* VGeO₄ (I4₁md): PET-OMat-S (machine-learned potential) bulk elastic modulus 220 GPa